trigonal Pb2SnP2Se6 (space group P3) by MS2 (remark: doubtful: it includes the strain energy of another functional's geometry) → mixing energy relative to Sn3P2Se6 and Pb3P2Se6 in the P-3 structure 3.728 meV per atom